formula, case, theory, remark, result
"HfO2 (amorphous, 6.7 surface OH per nm²)", "Cl atom (bonded to Ga; accepting an H bond from O; one of 2 alike) of intact adsorbed GaCl3, adsorbate coverage of 0.84 per nm²", HSE06 ΔSCF on r2SCAN+rVV10 geometries, "its lab check passed, but had no case like this; one small patch, and a learned potential made the glass; a bond of the surface opens", "Cl 2p3/2 core-level binding energy (CLBE, from the surface's pre-adsorption vacuum level, aligned to one measured peak) 204.08 eV"
bare (111)-oriented aluminum surface, "Cl atom (bonded to Si, and to Al of the surface; one of 2 alike) of intact adsorbed SiHCl3, adsorbate coverage of 0.91 per nm²", PBEsol ΔSCF on r2SCAN+rVV10 geometries, "its lab check passed, but had no case like this; partly dissociated, with a bond stretched by over 18%; at best metastable, as a reacted form is lower", "Cl 2p3/2 core-level binding energy (CLBE, Fermi-level reference, aligned to one measured peak) 198.79 eV"
clean (110) surface of NiAl, "Cl atom (bonded to W) of intact adsorbed WCl6, adsorbate coverage of 1.08 per nm²", RPBE ΔSCF on r2SCAN+rVV10 geometries, "its lab check passed, but had no case like this; partly dissociated, with a bond stretched by over 18%; may be in another magnetic state; at best metastable, as a reacted form is lower; a charge-transfer final state, so the main line may lie higher", "Cl 2p3/2 core-level binding energy (CLBE, Fermi-level reference, aligned to one measured peak) 197.57 eV"
clean m-ZrO2(-111), "Cl atom (in Cl3Si; bonded to Si, and to Zr of the surface; Cl-Si 2.13 Å, Cl-surface Zr 3.11 Å) of the adsorbed product of the step SiCl3* → SiCl2* + Cl* (earlier: Si2Cl6 dissociates at its bond to SiCl3; SiCl3 = trichlorosilyl), adsorbate coverage of 0.75 per nm²", HSE06 ΔSCF on r2SCAN+rVV10 geometries, "its lab check passed, but had no case like this; the product may have lower forms", "Cl 2p3/2 core-level binding energy (CLBE, from the surface's pre-adsorption vacuum level, aligned to one measured peak) 203.74 eV"
clean surface of Al2O3 in the amorphous phase, "Cl atom (bonded to Al, and to Al of the surface; Cl-Al 2.61 Å, Cl-surface Al 2.18 Å) of intact adsorbed AlCl3, adsorbate coverage of 0.90 per nm²", HSE06 ΔSCF on r2SCAN+rVV10 geometries, "its lab check passed, but had no case like this; one small patch, and a learned potential made the glass; partly dissociated, with a bond stretched by over 18%; a bond of the surface opens", "Cl 2p3/2 core-level binding energy (CLBE, from the surface's pre-adsorption vacuum level, aligned to one measured peak) 205.50 eV"
α-cristobalite SiO2(101) with 4.9 single silanols per nm², "Cl atom (in Cl2H2O2V; bonded to V) of the adsorbed product of the step O-VOCl2* + H2O → O-VCl2(OH)2* (earlier: VOCl3 binds at O-H and loses Cl as HCl), coverage 0.61 per nm²", HSE06 ΔSCF on r2SCAN+rVV10 geometries, "its lab check passed, but had no case like this; the product may have lower forms", "Cl 2p3/2 core-level binding energy (CLBE, from the surface's pre-adsorption vacuum level, aligned to one measured peak) 205.32 eV"
SiO2/Si3N4 interface, added Cl atom (bonded to 2 Si at 2.13 to 2.19 Å with an angle of 102°; 1.9 Å into the amorphous SiO2 from the interface) at an N vacancy with added Cl (charge 0; 1.9 Å into the amorphous SiO2 from the interface) in a stack, HSE06 ΔSCF, atoms' shifts narrowly missed their lab check; one small model of the interface; atoms move off their sites, "Cl 2p3/2 photoelectron binding energy E_b (from the a-Si3N4 valence-band top, scale anchored to one experimental line) 200.07 eV"
"OH/Si(111) (1 ML, atop)", "Cl atom (bonded to Hf; one of 4 alike) of intact adsorbed HfCl4, adsorbate coverage of 0.87 per nm²", r2SCAN ΔSCF on r2SCAN+rVV10 geometries, "its lab check passed, but had no case like this; an idealized termination", "Cl 2p3/2 core-level binding energy (CLBE, from the surface's pre-adsorption vacuum level, aligned to one measured peak) 203.26 eV"
bare (111)-oriented platinum surface, "Cl atom (in ClF; bonded to F, and to Pt of the surface) of reacted ClF3 (split into ClF (on Pt) and 2 × F (on Pt)), adsorbate coverage of 0.94 per nm²", PBEsol ΔSCF on r2SCAN+rVV10 geometries, "its lab check passed, but had no case like this; other products may be lower", "Cl 2p3/2 core-level binding energy (CLBE, Fermi-level reference, aligned to one measured peak) 199.48 eV"
bare (111)-oriented iridium surface, "Cl atom (bonded to W, and to Ir of the surface; one of 4 alike) of intact adsorbed WCl6, adsorbate coverage of 0.98 per nm²", RPBE ΔSCF on r2SCAN+rVV10 geometries, "its lab check passed, but had no case like this; at best metastable, as a reacted form is lower", "Cl 2p3/2 core-level binding energy (CLBE, Fermi-level reference, aligned to one measured peak) 198.24 eV"
"AlN(0001), with three F for every four top Al atoms", "Cl atom (bonded to Mo; one of 2 alike) of intact adsorbed MoO2Cl2, coverage 1.00 per nm²", HSE06 ΔSCF on r2SCAN+rVV10 geometries, "its lab check passed, but had no case like this; the slab has an unscreened polarization field; the slab's own field lowers the top's lines by roughly 0.55 eV against the substrate's; a bond of the surface opens; less sure, as electrons probably drifted into a level that the hole pulls down", "Cl 2p3/2 core-level binding energy (CLBE, from the surface's pre-adsorption vacuum level, aligned to one measured peak) 206.01 eV"
bare C54-TiSi2(001), "Cl atom (bonded to Mo) of intact adsorbed MoCl5, coverage 0.64 per nm²", r2SCAN ΔSCF on r2SCAN+rVV10 geometries, "its lab check passed, but had no case like this; the thin slab distorts; the surface is metastable, as it has a lower form; at best metastable, as a reacted form is lower; a charge-transfer final state, so the main line may lie higher", "Cl 2p3/2 core-level binding energy (CLBE, Fermi-level reference, aligned to one measured peak) 197.06 eV"
OH-terminated anatase TiO2(001) (4.7 terminal OH nm⁻²), "Cl atom (bonded to Mo, and to Ti of the surface) of intact adsorbed MoO2Cl2, adsorbate coverage of 0.78 per nm²", r2SCAN ΔSCF on r2SCAN+rVV10 geometries, "its lab check passed, but had no case like this; the real surface's full reconstruction is left out", "Cl 2p3/2 core-level binding energy (CLBE, from the surface's pre-adsorption vacuum level, aligned to one measured peak) 204.65 eV"
"clean In2O3(111) (bixbyite, space group Ia-3)", "Cl atom (bonded to 2 In of the surface) of reacted BCl3 (split into BCl2 (on O) and Cl (on In)), adsorbate coverage of 0.56 per nm²", HSE06 ΔSCF on r2SCAN+rVV10 geometries, "its lab check passed, but had no case like this; other products may be lower", "Cl 2p3/2 core-level binding energy (CLBE, from the surface's pre-adsorption vacuum level, aligned to one measured peak) 203.47 eV"
bare (110)-oriented molybdenum surface, "Cl atom (bonded to 3 Mo of the surface; one of 3 alike) of reacted NbCl5 (split into Cl2Nb (on Mo) and 3 × Cl (on Mo)), adsorbate coverage of 0.89 per nm²", r2SCAN ΔSCF on r2SCAN+rVV10 geometries, "its lab check passed, but had no case like this; other products may be lower", "Cl 2p3/2 core-level binding energy (CLBE, Fermi-level reference, aligned to one measured peak) 199.40 eV"
"Si0.5Ge0.5(100), with OH on each dimer's Si and H on its Ge, on alternate sides of the row", "Cl atom (bonded to Ge of the surface) of reacted Cl2 (split into Cl (on Ge) and Cl (on Si)), coverage 0.82 per nm²", HSE06 ΔSCF on r2SCAN+rVV10 geometries, one random arrangement of the alloy; other products may be lower, "Cl 2p3/2 core-level binding energy (CLBE, from the surface's pre-adsorption vacuum level, aligned to one measured peak) 203.25 eV"
clean (110) surface of In0.5Ga0.5As, "Cl atom (bonded to Mo) of intact adsorbed MoO2Cl2, adsorbate coverage of 0.69 per nm²", r2SCAN ΔSCF on r2SCAN+rVV10 geometries, "its lab check passed, but had no case like this; the alloy is an ordered stand-in; less sure, as electrons probably drifted into a level that the hole pulls down", "Cl 2p3/2 core-level binding energy (CLBE, from the surface's pre-adsorption vacuum level, aligned to one measured peak) 203.49 eV"
distorted form of the adsorbate-free c-TaN(100) surface, "Cl atom (bonded to Si, and to Ta of the surface; Cl-Si 2.28 Å, Cl-surface Ta 2.62 Å; one of 2 alike) of intact adsorbed Si2Cl6, adsorbate coverage of 0.65 per nm²", PBEsol ΔSCF on r2SCAN+rVV10 geometries, "its lab check passed, but had no case like this; the thin slab distorts; the surface is metastable, as it has a lower form; partly dissociated, with a bond stretched by over 18%; the slab is probably too thin, so it may be 0.4 eV off", "Cl 2p3/2 core-level binding energy (CLBE, Fermi-level reference, aligned to one measured peak) 199.85 eV"
"bare CoSi2(111), ending in a Si-Co-Si trilayer", "Cl atom (bonded to Si of the surface; one of 2 alike) of reacted NbCl5 (split into Cl3Nb (on Co and Si) and 2 × Cl (on Si)), coverage 0.91 per nm²", r2SCAN ΔSCF on r2SCAN+rVV10 geometries, "its lab check passed, but had no case like this; other products may be lower", "Cl 2p3/2 core-level binding energy (CLBE, Fermi-level reference, aligned to one measured peak) 198.23 eV"